Simulation summary

WC gives C40 TaGe₂ (+1% uniaxial strain along [0001]) a density of states N(E) averaged over approximately E_F ± 0.2 eV of 0.373 states/eV per atom.
revPBE predicts that PtPdNi₂Ge₄ (No. 6) has a density of states N(E) averaged over approximately E_F ± 0.2 eV of 0.362 states/eV per atom.
PBE predicts that Sn₂HfRuO₆ (No. 12) has a density of states N(E) averaged over approximately E_F ± 0.2 eV of 0.349 states/eV per atom, a spin polarisation near the Fermi level of -83.88 % and a maximum site-projected spin moment of 0.987 μB.
PBEsol predicts that InBNSb (No. 160) has a density of states N(E) averaged over approximately E_F ± 0.2 eV of 0.127 states/eV per atom, a shear modulus (VRH average) of 46.81 GPa, an E_Hill of 120.8 GPa, an elastic stiffness constant C11 of 176.6 GPa, an elastic stiffness constant C12 of 65.75 GPa and an elastic stiffness constant C13 of 41.17 GPa.
PBEsol gives Au4NCl (I-4m2) a density of states N(E) averaged over approximately E_F ± 0.2 eV of 0.222 states/eV per atom.
GFN1-xTB (tight binding) gives Si₂CGe (No. 160) (-0.8% biaxial strain in the (0001) plane) a density of states N(E) averaged over approximately E_F ± 0.2 eV of 0.138 states/eV per atom, an E(ε) − E(0) of 1.377 meV/atom and an avg. in-plane stress (+ = tension) of -1.605 GPa.
PBE gives rhombohedral BiFeO₃ (+0.8% uniaxial strain along [0001]) (remark: not the ground state) a density of states N(E) averaged over approximately E_F ± 0.2 eV of 0.600 states/eV per atom, a spin polarisation near the Fermi level of -55.14 % and a maximum site-projected spin moment of 3.122 μB. In experiments on unstrained BiFeO3 (perovskite, R3c), the ordered moment is 3.7 μB (for Fe, neutron diffraction).
revPBE+SOC predicts that WC-type NbN (-0.75% biaxial strain in the (11-20) plane) has a density of states N(E) averaged over approximately E_F ± 0.2 eV of 0.114 states/eV per atom.